DFT (PBEsol) run on KNa2MgH5 [Immm] finished: theoretical smallest direct gap = 3.229 eV
OFR2 run on ordered Sr₀.₅Ca₁.₅Cu [P4mm, no. 99] finished: density of states within about 0.2 eV of the Fermi level = 0.915 states/eV per atom
DD-PBE0 run on Mg₃N₂ [R3̄c, no. 167], ε_[0001] = -1%, uniaxial finished: theoretical band gap = 2.43 eV [experiment: unstrained Mg3N2 (anti-bixbyite, Ia-3): band gap = 2.8 eV]
HISS+SOC run on Ag₂AsLiSe₄ [I4̄, no. 82] finished: volume = 25.2 Å³ per atom
DFT (LDA) run on Au₃MgTi₂ [P4/mmm, no. 123] (remark: doubtful: it includes the strain energy of another functional's geometry) finished: formation energy = -0.46 eV per atom
DFT (r2SCAN) run on H₆Rb₂Sn [P3̄m1, no. 164] finished: theoretical band gap = 1.64 eV
PET-OMAD-S (machine-learned potential) run on AlAsGa₆Sb₆ [Imm2, no. 44], ε_[100] = -1%, uniaxial (remark: without LO-TO splitting) finished: highest zone-center phonon frequency = 322 cm⁻¹
DFT (LDA) run on W8Hg [I4/mmm] finished: volume = 15.9 Å³ per atom
DFT (PBEsol) run on Pt₃Ta [P4/mmm, no. 123] finished: density = 20.53 g/cm³, mean distance to the nearest neighbour = 2.770 Å, lattice constant a = 2.792 Å, lattice constant c = 7.951 Å, mean distance from the Ta site to its 12 nearest neighbours = 2.773 Å
DFT (LDA) run on Co₂NbZn [Fm3̄m, no. 225], +2.4% biaxial strain parallel to (001), zero out-of-plane strain finished: net magnetic moment = 0.08 μB per atom
DFT (r2SCAN) run on Cr₄N [Cmmm, no. 65], external pressure of 5 GPa finished: density of states within about 0.2 eV of the Fermi level = 1.052 states/eV per atom
DFT (r2SCAN) run on AlInN₃Sc [P3m1, no. 156], external pressure of 2 GPa finished: volume = 10.7 Å³ per atom
DFT (PBEsol) run on BaLaO₆RuSr [R3, no. 146], ε_[112̄0] = +3%, uniaxial (remark: not the ground state) finished: largest spin moment on one atom = 1.668 μB, energy relative to the unstrained cell = 4.700 meV/atom, uniaxial stress, positive in tension = 3.566 GPa
DFT (PBEsol) run on BaK₂O₂ [P3̄m1, no. 164] finished: volume = 21.2 Å³ per atom
r2SCAN+D3(BJ)-ATM run on C₄Si₃Ti [Pmm2, no. 25], (001) in-plane biaxial strain of +0.5% (remark: without LO-TO splitting) finished: highest zone-center phonon frequency = 849 cm⁻¹
DFT (r2SCAN) run on ordered Sr₀.₅Ca₀.₅O₂ [P2/c, no. 13] finished: formation energy = -2.11 eV per atom